First-principles data

At the r2SCAN meta-GGA level, a Nb5Ta4Hf(1 0 1) slab (P4/mmm, no. 123) (9.7 Å thick) shows a mean distance to the nearest neighbour of 2.753 Å, a distance between the film's outermost nuclei of 8.666 Å and a shortest distance between two atoms of 2.644 Å.

At the r2SCAN meta-GGA level, a CoAuS2(11-20) slab (R-3m, no. 166) (10.0 Å thick) shows a mean distance to the nearest neighbour of 2.217 Å, a distance between the film's outermost nuclei of 8.419 Å and a shortest distance between two atoms of 2.125 Å.

At the r2SCAN meta-GGA level, a GaIn2P2As(10-10) slab (P-3m1, no. 164) (9.9 Å thick) shows a mean distance to the nearest neighbour of 2.513 Å, a distance between the film's outermost nuclei of 10.79 Å and a shortest distance between two atoms of 2.214 Å.

At the r2SCAN+D3(BJ) level, a freestanding sheet of MgB2F8 (C2/m, no. 12) (1 layer thick) shows a mean distance to the nearest neighbour of 1.442 Å and a lattice constant b of 8.070 Å.

According to r2SCAN meta-GGA, the (110) surface of VW2Si6 (I4/mmm) (9.0 Å film) has a mean distance to the nearest neighbour of 2.516 Å, a distance between the film's outermost nuclei of 6.944 Å and a shortest distance between two atoms of 2.462 Å.

At the r2SCAN meta-GGA level, the (110) surface of WIr5Al4 (P4/mmm) (6.2 Å film) shows a mean distance to the nearest neighbour of 2.555 Å, a distance between the film's outermost nuclei of 4.477 Å and a shortest distance between two atoms of 2.504 Å.

At the r2SCAN+D3(BJ) level, a sheet of WMoSSe3 (Pm) (1 layer) shows a mean distance to the nearest neighbour of 2.468 Å, a height between the outermost atoms of 3.375 Å, a lattice constant a of 3.269 Å and a lattice constant b of 5.662 Å.

According to HSE06 hybrid DFT, a LaAcS4(0 1 0) slab (Cm, no. 8) (12.9 Å thick) has a mean distance to the nearest neighbour of 2.599 Å, a distance between the film's outermost nuclei of 10.48 Å and a shortest distance between two atoms of 2.104 Å.

According to r2SCAN meta-GGA, an InCuY(10-10) slab (P-62m, no. 189) (6.4 Å thick) has a mean distance to the nearest neighbour of 2.778 Å, a distance between the film's outermost nuclei of 4.904 Å and a shortest distance between two atoms of 2.709 Å.

According to r2SCAN meta-GGA, a CoY2MgO6(11-20) slab (R-3, no. 148) (10.8 Å thick) has a mean distance to the nearest neighbour of 1.938 Å, a distance between the film's outermost nuclei of 10.19 Å and a shortest distance between two atoms of 1.735 Å.

At the r2SCAN meta-GGA level, a NbTa2SiC4(11-20) slab (P3m1, no. 156) (4.9 Å thick) shows a mean distance to the nearest neighbour of 1.945 Å, a distance between the film's outermost nuclei of 3.547 Å and a shortest distance between two atoms of 1.807 Å.

At the r2SCAN meta-GGA level, a RuMoNbC(11-20) slab (P-6m2, no. 187) (4.5 Å thick) shows a mean distance to the nearest neighbour of 2.204 Å, a distance between the film's outermost nuclei of 3.044 Å and a shortest distance between two atoms of 2.069 Å.